{"formula": "underdense amorphous InGaZnO₄ of density 5.53 g/cm³", "case": "O atom (bonded to 1 In, 1 Ga and 2 Zn; 3.71 Å from the defect) at an O vacancy holding one H (charge +1; as H on metal; the missing O was bonded to 1 Ga and 2 Zn; nearest metals Ga at 1.7 Å, Zn at 1.8 Å, Zn at 2.4 Å, Zn at 3.3 Å and Zn at 3.4 Å)", "xc": "r2SCAN", "remark": "not checked against measurements; a learned potential made the glass; without the cell's charged background, about 0.2 eV higher per unit of positive charge; with the core hole its sign may differ", "ΔEB(O 1s, initial state) with respect to the pristine-film O average [eV]": 0.56, "initial-state O 1s core-level binding energy shift relative to the same atom in the defect-free structure [eV]": -0.01}